We ran HSE06 hybrid DFT on substitutional Ta on the Sn site neighboring substitutional Al on the Sn site in rutile SnO2 and found that its μ_spin(q = +1) is 1 μ_B and its μ_spin(q = 0) is 0 μ_B. We ran HSE06 hybrid DFT on the (010) surface of C10H8CdClN3O2 [P-1] (ending in Cl over 2 H, from the bulk band edges) and found that its valence band maximum below the vacuum level is 7.11 eV.